Calculated properties

[PBE] ordered AlAs0.5Sb0.5 in R3m: hole mass (harmonic mean over directions) = 0.182 m_e, shear modulus (Hill average) = 33.24 GPa, Young's modulus (Hill average) = 83.38 GPa, elastic constant C11 = 105.4 GPa, elastic constant C12 = 33.60 GPa
[LDA] ordered In0.5Ga0.5Se in P3m1 (remark: doubtful: the gap is so narrow that the bands may be inverted): hole mass (harmonic mean over directions) = 0.087 m_e
[PBEsol] Sn2SiGeO8 in Pmmm: hole mass (harmonic mean over directions) = 1.667 m_e, shear modulus (Hill average) = 105.2 GPa, Young's modulus (Hill average) = 271.6 GPa, highest zone-centre vibration of the computed cell = 859.6 cm⁻¹, Poisson's ratio (Hill average) = 0.291, longitudinal speed of sound in a polycrystal = 7.622 km/s
[PBE] BiSb3Se2Te4 in Cm (remark: doubtful: the gap is so narrow that the bands may be inverted): hole mass (harmonic mean over directions) = 0.247 m_e
[PBE+D3(BJ)] AlBN2 in Pmc2_1: hole mass (harmonic mean over directions) = 0.908 m_e
[r²SCAN] PbLa2O4 in Cmcm: hole mass (harmonic mean over directions) = 1.129 m_e
[LDA] In3GaSe3S in Pm, sheet, 1 layer (remark: doubtful): hole mass (harmonic mean over directions) = 4.956 m_e
[r2SCAN+rVV10] Hf3Se5Te in R3, sheet, 2 layers: hole mass (harmonic mean over directions) = 0.185 m_e
[PBE] YSc2GaAlN5 in Cm: hole mass (harmonic mean over directions) = 0.549 m_e
[r²SCAN] Li4Si2PN3 in Amm2: hole mass (harmonic mean over directions) = 0.899 m_e
[PBE+D3(BJ)] Li2Al2SiGe3O12 in P1: hole mass (harmonic mean over directions) = 2.235 m_e
[LDA] TiGe2SiO8 in Pmmn: hole mass (harmonic mean over directions) = 1.448 m_e
[PBE+D3(BJ)] WMoS2Se2 in Pm, 2D sheet, 2 monolayers: hole mass (harmonic mean over directions) = 1.124 m_e
[PBEsol] Th2SiGeO8 in I-4m2: hole mass (harmonic mean over directions) = 1.377 m_e, shear modulus (Hill average) = 56.29 GPa, Young's modulus (Hill average) = 152.1 GPa, highest zone-centre vibration of the computed cell = 875.2 cm⁻¹, energy of mixing from ThGeO4 and ThSiO4 in the I41/amd structure = 4.756 meV/atom, Poisson's ratio (Hill average) = 0.351
[PBEsol] Sn2ZrTiO6 in I4mm: hole mass (harmonic mean over directions) = 0.468 m_e, highest zone-centre vibration of the computed cell = 808.1 cm⁻¹
[PBE+D4] ordered InTe0.5Se0.5 in R3m, 2D sheet, 3 monolayers: hole mass (harmonic mean over directions) = 1.083 m_e